According to r²SCAN, Ni2Zr3S6 (nickel zirconium sulfide) (space group R3) has a magnetic moment per atom of 0.00 Bohr magnetons per atom.

At the r2SCAN+D4 level, WTeS (space group P6_3mc) shows a volume of 21.5 A^3/atom.

At the r²SCAN level, Ti4H3 (titanium hydride) (space group P-43m) shows a volume of 11.2 A^3/atom.

According to r²SCAN, Na3CoH6 (space group Fm-3m) has a magnetic moment per atom of 0.00 Bohr magnetons per atom.

According to PBE, FeZr2O5 (iron zirconium oxide) (space group Cmcm) has a crystallographic density Dx of 4.76 g/cm^3, an energy relative to competing phases of 123 meV atom⁻¹ and a cohesion energy of 6.83 eV atom⁻¹.

According to G₀W₀@r2SCAN, cristobalite-type boron phosphate (space group I-4) has a smallest direct quasiparticle gap from G0W0 on top of r2SCAN of 11.54 eV and an energy of the minimum direct gap above Eg in r²SCAN-based G₀W₀ of 0.27 eV.

At the PBEsol+DMFT at 600 K level, Cs2MnCl5 (cesium manganese chloride) (space group P4/mmm) (double counting: following, kelvin: 600) shows a magnetic-ion contribution to the states at the poorer edge of that gap of 42 %.

At the r²SCAN level, Ti2Nb2As3 (titanium niobium arsenide) (space group I2_13) shows a ΔHf of -0.80 eV atom⁻¹.

At the r²SCAN level, PbSc2O4 (lead scandium oxide) (space group Cmcm) shows a magnetic moment per atom of 0.00 Bohr magnetons per atom.

According to r²SCAN, ordered Sn0.5Si0.5P (space group R3m) has a volume of 24.4 A^3/atom.

At the r²SCAN level, Cd2MnS3 (cadmium manganese sulfide) (space group Cm) shows a magnetic moment per atom of 0.00 Bohr magnetons per atom.

At the PBE level, RbAlF4 (space group P-4) shows a crystallographic density Dx of 2.69 g/cm^3, an energy relative to competing phases of 22 meV atom⁻¹ and a cohesion energy of 4.79 eV atom⁻¹.

According to r²SCAN, antiperovskite Co3ZnC has a crystallographic density Dx of 8.17 g/cm^3.

According to r2SCAN+U+rVV10, α-CoI2 (space group P-3m1) has a volume of 31.3 A^3/atom.

At the r2SCAN+U, with Eu²⁺ and U = 5 eV level, Eu2SiSe4 (space group P2_1) shows a lowest-lying empty 4f level position calculated with r2SCAN + Hubbard U of 9.9 eV and a top of the occupied 4f states (r2SCAN+U) of -0.3 eV.

According to PBE, omeiite (OsAs2) (space group Pnnm) has a K0 of 165 GPa.